Simulation summary

SrLaZnTaO6 (P21, #4) by HSEsol => magnetic moment per atom 0.00 Bohr magnetons per atom
Co3BeSi2P2 (R-3m, #166) by r2SCAN => magnetic moment per atom 0.00 Bohr magnetons per atom
Hg3ZnTeS3 (R3m, #160) by r2SCAN => magnetic moment per atom 0.00 Bohr magnetons per atom
SiPSe (P21/c, #14) by r2SCAN+rVV10 => magnetic moment per atom 0.00 Bohr magnetons per atom